DFT results

[PET-OMAD-S (machine-learned potential)] Al2AsSb (space group P-6m2, hexagonal), SL with (m, n) = (3, 3): V/N = 20.5 Å³/atom
[DFT (r2SCAN)] CaCo4Ga4Sr (space group P2/c, monoclinic), SL with (m, n) = (2, 2): V/N = 17.6 Å³/atom